Calculated properties

r²SCAN run on RhPt in Pmmn, no. 59 finished: permittivity at 633 nm (ε1) = -32, permittivity at 633 nm (ε2) = 27
r²SCAN run on BiSnSbO6 in P312, no. 149 finished: quadrupole coupling size (O) = 5.79 MHz, highest NQR line (O) = 1.67 MHz